DFT results

With r²SCAN+rVV10, we obtain for C$_{3}$H$_{18}$N$_{3}$Na$_{3}$O$_{9}$S$_{3}$ (space group R$\bar{3}$) an electric field gradient (EFG) V$_{zz}$ at nitrogen nuclei of -6.41 ×10²¹ V/m², an EFG asymmetry parameter η at the N site of 0.53, an unsigned quadrupole coupling constant (QCC) of N of 3.17 MHz, a highest zero-field quadrupole resonance frequency of the N nuclei of 2.80 MHz, an electric field gradient (EFG) V$_{zz}$ at sulfur nuclei of 20.2 ×10²¹ V/m² and an EFG asymmetry parameter η at the S site of 0.69.
With HSE06 hybrid DFT, we obtain for Li4Er3TmS8 (space group R-3m) (remark: 4f levels left out) a calculated band-gap energy of 2.93 eV.
Calculations on ThZnPN (space group R-3m) with r2SCAN meta-GGA yield a formation energy relative to the convex hull of 0.0 meV atom⁻¹, a cohesion energy of 5.25 eV atom⁻¹, a theoretical density of 7.80 g/cc and a formation enthalpy with spin-orbit coupling of -1.354 eV atom⁻¹.
With r2SCAN meta-GGA, we obtain for La6CoPtAu2 (space group P21/c) a plasma frequency of 1.80 eV, a Fermi velocity v$_{F}$ (rms) of 1.89 ×10⁵ m/s, a ρ$_{0}$ × λ of 30.9 ×10⁻¹⁶ Ω m², a minimum plasma energy ħω_p of 1.67 eV, a maximum plasma frequency of 2.00 eV and a ρλ product along the best axis of 26.2 ×10⁻¹⁶ Ω m².
With r2SCAN meta-GGA, we obtain for Y$_{2}$Rh$_{3}$PtGe$_{4}$ (space group P$\bar{4}$m2) a plasma frequency of 4.02 eV, a Fermi velocity v$_{F}$ (rms) of 5.48 ×10⁵ m/s, a ρ$_{0}$ × λ of 17.3 ×10⁻¹⁶ Ω m², a minimum plasma energy ħω_p of 2.36 eV, a maximum plasma frequency of 4.63 eV and a ρλ product along the best axis of 12.9 ×10⁻¹⁶ Ω m².
Calculations on ZrVIr (space group Imma) with r2SCAN meta-GGA yield a N(E$_{F}$) with SOC of 0.62 per eV per atom and an atomization energy per atom with SOC of 6.29 eV atom⁻¹.
Calculations on Ni$_{2}$Pd$_{3}$O$_{8}$ (space group C2/m) with r²SCAN+U yield a K$_{0}$ of 147 GPa.
With r2SCAN meta-GGA, we obtain for SrCu$_{5}$Al$_{7}$ (space group Imm2) a CIE L* of 83, a CIE a* of 1, a CIE b* of -2 and a chroma in the CIE L*a*b* colour space of 2.
Calculations on ScZrF$_{6}$ (space group Fm$\bar{3}$m) with r2SCAN meta-GGA yield a cell volume per atom of 17.6 Å³/atom.
Calculations on half-Heusler HfCoSb (space group F-43m) with r2SCAN meta-GGA yield an electron occupation of the 5d subshell per hafnium atom of 3.2, a Hf 5d-band center vs. VBM (occupied states) of -2.04 eV, an electron occupation of the 3d subshell per cobalt atom of 8.1, a Co 3d-band center vs. VBM (occupied states) of -1.15 eV, an electron occupation of the 5s subshell per antimony atom of 1.4 and a Sb 5s-band center vs. VBM (occupied states) of -9.97 eV.
Calculations on ScTa$_{3}$C$_{4}$ (space group Cmmm) with r2SCAN meta-GGA yield a partial DOS of Sc 3d states at E$_{F}$ per eV and Sc atom of 0.20, a partial DOS of Ta 5d states at E$_{F}$ per eV and Ta atom of 0.41 and a partial DOS of C 2p states at E$_{F}$ per eV and C atom of 0.14.
With r2SCAN meta-GGA, we obtain for AgGeF$_{6}$ (space group P$\bar{1}$) a G-modulus of 17.3 GPa, an elastic modulus (E) of 43.4 GPa, a transverse contraction ratio of 0.26, a theoretical density of 4.72 g/cc, a bulk modulus of 27.4 GPa and a universal elastic anisotropy index of 6.0.
With r2SCAN meta-GGA, we obtain for Mg$_{2}$HfPt (space group F$\bar{4}$3m) a K$_{0}$ of 116 GPa.
With r2SCAN meta-GGA, we obtain for Au$_{2}$Ga (space group Cmc2$_{1}$) an interband contribution to ε$_{2}$ at 0.5 eV of 95, an interband contribution to ε$_{2}$ at 0.75 eV of 92, an interband contribution to ε$_{2}$ at 1 eV of 72, an interband contribution to ε$_{2}$ at 1.25 eV of 65, an interband contribution to ε$_{2}$ at 1.5 eV of 54 and an interband contribution to ε$_{2}$ at 2 eV of 30.
Calculations on Ni3CuAl2 (space group Cmmm) with r2SCAN meta-GGA yield a partial DOS of Ni 3d states at E$_{F}$ per eV and Ni atom of 0.47, a partial DOS of Cu 3d states at E$_{F}$ per eV and Cu atom of 0.19 and a partial DOS of Al 3p states at E$_{F}$ per eV and Al atom of 0.26.
Calculations on CsNaLiH$_{3}$ (space group Cmcm) with r2SCAN meta-GGA yield a formation energy relative to the convex hull of 35 meV atom⁻¹, a cohesion energy of 2.03 eV atom⁻¹ and a theoretical density of 2.73 g/cc.
With r2SCAN meta-GGA, we obtain for MgAu$_{2}$Sn (space group Pm) an energy width ΔE of the hyperbolic window of 0.00 eV and an average interband contribution to Im(ε) in the 800–2500 nm range of 56.
Calculations on Pt$_{9}$Cu$_{2}$Zn (space group P4/mmm) with r2SCAN meta-GGA yield a small-sphere absorption in water over the 400–700 nm range of 14 μm²/μm³ and a small-sphere absorption in water over the 700–1350 nm range of 2.5 μm²/μm³.
With r²SCAN+rVV10, we obtain for RuOF$_{2}$ (space group Immm) an electron occupation of the 4d subshell per ruthenium atom of 5.8, a Ru 4d-band center vs. VBM (occupied states) of -3.37 eV, an electron occupation of the 2p subshell per oxygen atom of 4.7, an O 2p-band center vs. VBM (occupied states) of -4.56 eV, an electron occupation of the 2p subshell per fluorine atom of 5.5 and a F 2p-band center vs. VBM (occupied states) of -5.53 eV.
With r2SCAN meta-GGA, we obtain for Zr$_{3}$Te (space group I$\bar{4}$) a plasma frequency of 1.36 eV, a Fermi velocity v$_{F}$ (rms) of 1.55 ×10⁵ m/s, a ρ$_{0}$ × λ of 44.4 ×10⁻¹⁶ Ω m², a minimum plasma energy ħω_p of 1.20 eV, a maximum plasma frequency of 1.44 eV and a ρλ product along the best axis of 40.8 ×10⁻¹⁶ Ω m².
With r2SCAN meta-GGA, we obtain for AgSnSe2 (space group P4/mmm) a calculated band-gap energy of 0.00 eV.
With r²SCAN+U, we obtain for TiV$_{3}$O$_{8}$ (space group P1) a Curie temperature T$_{C}$ of 34 K, a T$_{MFA}$ of 128 K, a θ$_{CW}$ of 121 K and a magnon band width of 131 meV.
Calculations on BaMgAg$_{2}$In$_{2}$ (space group P$\bar{3}$m1) with r2SCAN meta-GGA yield an electron occupation of the 5p subshell per indium atom of 2.9 and an E$_{F}$-referenced center of mass of the occupied In 5p partial DOS of -2.04 eV.
With r2SCAN meta-GGA, we obtain for CaYAl3O7 (space group Cmm2) a r2SCAN band gap without spin-orbit coupling of 4.94 eV.
With r2SCAN meta-GGA, we obtain for TiIrAl (space group P6$_{3}$/mmc) a formation enthalpy of -0.86 eV atom⁻¹.
With r²SCAN+rVV10, we obtain for BaAg$_{2}$SiTe$_{2}$Se$_{2}$ (space group C2) a Pugh's ratio B/G of 2.37, a P-wave velocity V$_{P}$ of 2.96 km/s, a sound velocity v$_{T}$ (shear mode) of 1.54 km/s, a mean sound velocity v$_{m}$ of 1.73 km/s, a Θ$_{D}$ of 168 K and a minimum phonon thermal conductivity of 0.36 W m-1 K-1.
Calculations on Hf$_{3}$Ir$_{2}$PdAl$_{3}$ (space group P$\bar{6}$2m) with r2SCAN meta-GGA yield an unsigned quadrupole coupling constant (QCC) of Pd of 149 MHz, a highest zero-field quadrupole resonance frequency of the Pd nuclei of 44.7 MHz, an electric field gradient (EFG) V$_{zz}$ at aluminum nuclei of 1.40 ×10²¹ V/m², an EFG asymmetry parameter η at the Al site of 0.36, an unsigned quadrupole coupling constant (QCC) of Al of 4.96 MHz and a highest zero-field quadrupole resonance frequency of the Al nuclei of 1.45 MHz.
With HSE06 hybrid DFT, we obtain for La$_{5}$Pb$_{3}$Sb (space group P6$_{3}$/mcm) a calculated band-gap energy of 0.00 eV.
Calculations on Pd$_{8}$Pt$_{2}$Zn (space group C2/m) with r2SCAN meta-GGA yield a cell volume per atom of 14.8 Å³/atom.
Calculations on Cu$_{2}$PuCl$_{8}$ (space group P$\bar{1}$) with r²SCAN+U+rVV10 yield an electric field gradient (EFG) V$_{zz}$ at copper nuclei of -14.7 ×10²¹ V/m², an EFG asymmetry parameter η at the Cu site of 0.17, an unsigned quadrupole coupling constant (QCC) of Cu of 78.3 MHz and a highest zero-field quadrupole resonance frequency of the Cu nuclei of 39.3 MHz.
With r2SCAN meta-GGA, we obtain for Zr$_{3}$NiIr$_{2}$Ga$_{3}$ (space group P$\bar{6}$2m) an electric field gradient (EFG) V$_{zz}$ at zirconium nuclei of 6.49 ×10²¹ V/m², an EFG asymmetry parameter η at the Zr site of 0.35, an unsigned quadrupole coupling constant (QCC) of Zr of 27.6 MHz, a highest zero-field quadrupole resonance frequency of the Zr nuclei of 8.09 MHz, an electric field gradient (EFG) V$_{zz}$ at nickel nuclei of 3.87 ×10²¹ V/m² and an EFG asymmetry parameter η at the Ni site of 0.00.
With r²SCAN+U+rVV10 shifted to the HSE06 gap, we obtain for Cs$_{3}$RbMn$_{2}$Cl$_{8}$ (space group P$\bar{3}$m1) an ordinary-ray index of refraction at a wavelength of 589 nm of 1.61 and a refractive index along the c axis at 589 nm of 1.65.